Calculated properties

compound	symmetry	functional	volume [Å³ per atom]
CdZn₅O₆	No. 38	PBE+D3(BJ)	14.4